[PBEsol ΔSCF on r²SCAN+rVV10 geometries] bare Si(100), with buckled dimers (p(2×2)), surface Si atom (bonded to 3 Si, and to Cl of the adsorbate; 0.3 Å below the adsorbate-free surface's top heavy atom) beside reacted Si2Cl6 (split into Cl5Si2 (on Si) and Cl (on Si)), coverage 0.85 per nm² (remark: its lab check passed, but had no case like this; other products may be lower): core-level Si 2p3/2 binding energy (from the vacuum level of the adsorbate-free surface, calibrated to one measured line) = 105.14 eV, core-level Si 2p3/2 binding-energy shift (relative to the substrate's own line) = 0.80 eV
[r²SCAN ΔSCF on r²SCAN+rVV10 geometries] dried a-SiO₂ with strained, exposed Si atoms and 1.4 free OH groups per nm², surface Si atom (bonded to 4 O, and to C of the adsorbate; 1.5 Å below the adsorbate-free surface's top heavy atom) beside intact adsorbed pyrrole, surface coverage 0.69 nm⁻² (remark: its lab check passed, but had no case like this; one small patch, and a learned potential made the glass; the surface is metastable, as it has a lower form): core-level Si 2p3/2 binding energy (from the vacuum level of the adsorbate-free surface, calibrated to one measured line) = 108.86 eV, core-level Si 2p3/2 binding-energy shift (relative to the substrate's own line) = 0.05 eV, initial-state part of the Si 2p3/2 shift (relative to the substrate's own line) = 0.58 eV, final-state (screening) part of the Si 2p3/2 shift (relative to the substrate's own line) = -0.53 eV